- amorphous InGaZnO$_4$, In atom (neighbours O at 2.03, 2.04, 2.05 and 2.09 Å; nearest metal Ga at 3.24 Å; 5.73 Å from the defect) at an O vacancy (charge +1; the missing O was bonded to 2 In, 1 Ga and 1 Zn; nearest metals In at 2.0 Å, Zn at 2.2 Å, Ga at 2.3 Å, In at 2.8 Å and Zn at 3.2 Å): HSE06 on r2SCAN geometries (remark: not checked against measurements; a learned potential made the glass; it may ionize in a larger cell; this method's Ga and In couplings were 30 to 70% too small in two measured radicals; the isotropic part lacks core polarization; this form is never the stable one in HSE06) Fermi contact term for ¹¹⁵In 53.4 MHz, principal value of A(¹¹⁵In) with the smallest magnitude 52.5 MHz, middle eigenvalue of the In-115 hyperfine matrix (ordered by magnitude) 52.8 MHz, largest-magnitude principal value of the ¹¹⁵In hyperfine tensor 54.8 MHz